Simulation summary

MgNi2H5 (space group #65) was studied in r²SCAN, where its mass per unit volume equals 4.36 g/cc, its E_hull (compound itself excluded from the hull) equals 5 meV atom⁻¹, its cohesive energy equals 2.98 eV per atom and its electronic density of states at the Fermi level N(EF) equals 0.18 per eV per atom.

Within r2SCAN+rVV10, Gd4Bi3 (space group I-43d) is found to have a mass per unit volume of 9.99 g/cc and a cohesive energy of 4.51 eV per atom.

Within GGA-PBE, UCoAs2 (space group P4/nmm) is found to have a mass per unit volume of 10.48 g/cc, an E_hull (compound itself excluded from the hull) of 21 meV atom⁻¹, a cohesive energy of 4.88 eV per atom and an electronic density of states at the Fermi level N(EF) of 1.44 per eV per atom.

PtCr2O8 (space group #12) was studied in r2SCAN+rVV10, where its mass per unit volume equals 5.14 g/cc, its E_hull (compound itself excluded from the hull) equals 26 meV atom⁻¹ and its cohesive energy equals 4.70 eV per atom.